Computed values

When Ta2Cu3 [P4/nmm] is calculated with HSE06, the calculated band gap is 0.00 eV. When SrIrRhO6 [P312] is calculated with LDA, the calculated band gap is 0.00 eV.